Calculated properties

| compound | space group | system | theory | remark | result |
|---|---|---|---|---|---|
| tetragonal Zn2La3 | I4/mmm | - | vdW-DF3-opt2 | - | calculated energy gap 0.00 eV |
| Co2Al2Si | P-3m1 | In substituting for Al, 1 in 12 | HSE06 | - | density of states N(E) averaged over approximately EF ± 0.4 eV 0.431 states/eV per atom |
| rhombohedral Al4Cu2Ag | R-3m | - | r2SCAN | - | mean atomic volume 14.8 Å3/atom |
| (100) orthorhombic ordered Hf0.5Zr0.5Zn2 surface | Immm | d_slab = 4.3 Å | OFR2 | doubtful: it includes the strain energy of another functional's geometry | surface energy γ 1.63 J/m^2 |
| monoclinic Al4Cu2Co | C2/m | - | PBEsol | - | mean atomic volume 13.2 Å3/atom |
| ZnBF5 | C2/c | Au substituting for Zn, 1 in 4 | RS-DDH | doubtful | calculated largest spacing between adjacent energy levels near the Fermi level 6.683 eV |
| triclinic Ge7S3SeTe3 | P1 | substitutional C impurity at the Ge site (C_Ge) (site 3 of 7), sublattice concentration 1/14 | PBEsol | - | substitutional energy 3.99 eV |
| HfZrSSe3 | P3m1 | Sb substituting for S (next to 3 Zr), 1 in 6 | HSE06+D3(BJ) | - | calculated electronic gap between occupied and empty levels 0.000 eV |
| (001) monoclinic SnTiS4 surface | P2_1/c | d_slab = 9.1 Å | PBEsol | - | surface energy γ -0.07 J/m^2 |
| (11-20) trigonal ordered In0.5Al0.5P0.5Sb0.5 surface | P3m1 | d_slab = 8.5 Å | PBEsol | - | calculated energy gap 1.07 eV |
| (100) tetragonal ThBa2S6 surface | P4_2/nmc | d_slab = 5.5 Å | r2SCAN | - | EA 2.56 eV |
| tetragonal Al9Sc2Mg | P4/mmm | substitutional Hf impurity at the Sc site (Hf_Sc), sublattice concentration 1/8 | SOGGA11 | doubtful: it includes the strain energy of another functional's geometry | substitutional energy 0.26 eV |